Calculated properties

tetragonal HfSiO4 in I41/amd, no. 141, Si vacancy, charge -2, spin 1, about C2 symmetry, nucleus: O with 2 Hf at 2.05 to 2.13 Å and 1 O at 2.22 Å, with the most spin, mean of 2 alike
functional: HSE06
remark: this charge is never the stable one
¹⁷O A_iso: -32.7 MHz
¹⁷O axial hyperfine parameter b with A∥ = a + 2b: -65.1 MHz
¹⁷O NQCC: -14.7 MHz
asymmetry parameter η: 0.26
Voronoi atomic spin population ρ: 0.869 electrons
s contribution to the site's PAW-sphere spin magnetisation: 0.015 electrons

beta-Ga2O3 in C2/m, Mg on Ga's site, charge +1, spin 1, on the Ga site with 6 O at a mean 2.00 Å, about C1 symmetry, nucleus: O with 2 Ga at 1.92 to 2.09 Å and 1 Mg at 2.15 Å, with the most spin
functional: HSE06
¹⁷O A_iso: -25.9 MHz
¹⁷O axial hyperfine parameter b with A∥ = a + 2b: -64.9 MHz
¹⁷O NQCC: -14.2 MHz
asymmetry parameter η: 0.38
Voronoi atomic spin population ρ: 0.884 electrons
s contribution to the site's PAW-sphere spin magnetisation: 0.013 electrons

baddeleyite-type HfO2, interstitial Fe, charge 0, spin 1, about C1 symmetry, nucleus: O with 1 Fe at 2.04 Å and 4 Hf at 2.16 to 2.32 Å, 2.04 Å from the atom with the most spin
functional: DD-PBE0 on HSE06 geometries
¹⁷O A_iso: -10.3 MHz
¹⁷O axial hyperfine parameter b with A∥ = a + 2b: -0.85 MHz
¹⁷O NQCC: -2.09 MHz
Voronoi atomic spin population ρ: -0.003 electrons

hexagonal La2O3, interstitial H, charge 0, spin 1/2, about D3d symmetry, nucleus: O with 6 La at 2.72 to 2.74 Å and 1 H at 3.05 Å, 3.05 Å from the atom with the most spin, mean of 2 alike
functional: PBEsol on HSE06 geometries
remark: this charge is never the stable one
¹⁷O A_iso: -0.97 MHz
¹⁷O axial hyperfine parameter b with A∥ = a + 2b: -1.88 MHz
¹⁷O NQCC: 0.41 MHz
Voronoi atomic spin population ρ: 0.012 electrons

alpha-Al2O3, Al vacancy, charge +3, spin 2, about C1 symmetry, nucleus: O with 4 Al at 1.88 to 2.03 Å, 2.47 Å from the atom with the most spin
functional: DD-PBE0 on HSE06 geometries
remark: a lower, rearranged state exists; the state is in doubt; the ground state is unsure
¹⁷O A_iso: -6.15 MHz
¹⁷O axial hyperfine parameter b with A∥ = a + 2b: -6.21 MHz
¹⁷O NQCC: -1.00 MHz
Voronoi atomic spin population ρ: 0.140 electrons

B1 MgO, Mg vacancy, charge +1, spin 3/2, about C2v symmetry, nucleus: O with 5 Mg at 2.05 to 2.09 Å, 3.03 Å from the atom with the most spin, mean of 2 alike
functional: DD-PBE0 on HSE06 geometries
remark: HSE06, which gave the structure, may spread the hole too far
¹⁷O A_iso: -5.57 MHz
¹⁷O axial hyperfine parameter b with A∥ = a + 2b: -5.12 MHz
¹⁷O NQCC: -1.11 MHz
Voronoi atomic spin population ρ: 0.112 electrons

alpha-quartz SiO2 in P3221, no. 154, Fe atom occupying a Si lattice site, charge -1, spin 5/2, about C2 symmetry, nucleus: O with 1 Si at 1.58 Å and 1 Fe at 1.83 Å, 1.83 Å from the atom with the most spin, mean of 2 alike
functional: HSE06
¹⁷O A_iso: -14.7 MHz
¹⁷O axial hyperfine parameter b with A∥ = a + 2b: -1.79 MHz
¹⁷O NQCC: -3.21 MHz
asymmetry parameter η: 0.46
Voronoi atomic spin population ρ: 0.164 electrons
s contribution to the site's PAW-sphere spin magnetisation: 0.009 electrons

monoclinic ZrO2 in P21/c, vacancy of O, charge +1, spin 1/2, on the O site with 3 Zr at a mean 2.09 Å, about C1 symmetry, nucleus: O with 4 Zr at 2.10 to 2.28 Å, 4.98 Å from the atom with the most spin
functional: PBEsol on HSE06 geometries
¹⁷O A_iso: -5.51 MHz
¹⁷O axial hyperfine parameter b with A∥ = a + 2b: -1.32 MHz
Voronoi atomic spin population ρ: 0.010 electrons